{"formula": "α-HC(NH2)2SnI3", "sg": "Amm2", "xc": "derived from G0W0 from HSE06", "ΔEg (G₀W₀ − HSE06) [eV]": 0.59}
{"formula": "TlMnF4", "sg": "C2/c", "xc": "r2SCAN+U+rVV10", "remark": "the magnetic order is undecided", "net magnetization [μB/atom]": 0.7}